First-principles data

1. a-SiO2 (4.1 OH/nm²), reaction O-H* + CoCp(CO)2 → O-Co(CO)2* + CpH (CoCp(CO)2 = dicarbonyl(cyclopentadienyl)cobalt), 1.45 nm² cell, gas at 10 Pa: transition-state theory on ωB97M-V//r2SCAN+rVV10 (remark: r2SCAN+rVV10 missed its lab check on sticking probabilities; a lower path may exist; one patch of a glass that a learned potential made; other bonds change too; the slab has a lower form) log10 of the net rate per site in s⁻¹, ignoring competing reactions (150 °C) -12.9, log10 of the net rate per site in s⁻¹, ignoring competing reactions (250 °C) -10.5, log10 of the net rate per site in s⁻¹, ignoring competing reactions (350 °C) -8.9, log10 of the net rate per site in s⁻¹, ignoring competing reactions (450 °C) -7.7
2. a-InGaZnO4 obtained at a quenching rate of 3 K ps⁻¹, Zn atom (bonded to 3 O and 1 H; to 4 O without the defect; 1.88 Å from the defect) at an O vacancy holding one H (charge -1; as H on metal; the missing O was bonded to 1 Ga and 2 Zn; nearest metals Ga at 1.8 Å, Zn at 2.0 Å, Zn at 2.7 Å, Ga at 3.0 Å and Ga at 3.3 Å): HSE06 on r2SCAN geometries (remark: such values missed their lab check; a learned potential made the glass; metals trap two of the electrons, and in HSE06 such forms are almost never as stable as charge +1; includes a lasting rearrangement of the glass) quadrupole coupling C_Q of ⁶⁷Zn 38.3 MHz
3. diamond cubic Si [Fd-3m], Sb on Si's site next to interstitial C, charge -1, Cs symmetry, local vibrational mode: the highest of 3: RPBE at r2SCAN's lattice harmonic wavenumber (64-site cell, one k-point) 1026 cm-1
4. hydroxylated monoclinic HfO2(-111), with 2.3 terminal OH and 2.3 bridging OH per nm², O atom (bonded to Mo) of intact adsorbed MoOCl4, coverage 0.76 per nm²: r2SCAN ΔSCF on r2SCAN+rVV10 geometries (remark: its lab check passed, but had no case like this; partly dissociated, with a bond stretched by over 18%; a bond of the surface opens) initial-state part of the O 1s shift (relative to the substrate's own line) 2.18 eV
5. C* on Ni/Si-terminated NiSi(111): rev-vdW-DF2 (remark: this method missed its lab check; the surface itself rearranges) formation energy (against CH4(g) and H2(g)) 1.96 eV
6. Al2O3 on Ge(001), model's 7 O atoms bonded to two Al in the amorphous Al2O3 in a stack: PBEsol on HSE06 geometries (remark: atoms' shifts narrowly missed their lab check; one small model of the interface) mean initial-state O 1s binding-energy shift (relative to the mean line inside the amorphous Al2O3) -1.06 eV, lowest initial-state O 1s binding-energy shift (relative to the mean line inside the amorphous Al2O3) -1.57 eV, highest initial-state O 1s binding-energy shift (relative to the mean line inside the amorphous Al2O3) -0.73 eV
7. reaction Ru(C2H5)Cp(CO)2* → Ru(C2H4)Cp(CO)2* + H* on Ru(0001) precovered with 5.0 O per nm², 1.59 nm² cell: optB88-vdW//rev-vdW-DF2 (remark: the same calculation in rev-vdW-DF2 missed its lab check on clean surfaces' barriers) activation barrier from the adsorbed reactant 0.94 eV, energy of the transition state relative to the gas-phase reactant -1.16 eV, energy of the transition state less that on the clean surface, both relative to the gas 0.72 eV
8. sapphire (Al2O3), Pb_{Al} center, charge +1: DFT (r2SCAN) displacement of Pb from the lattice site 0.17 Å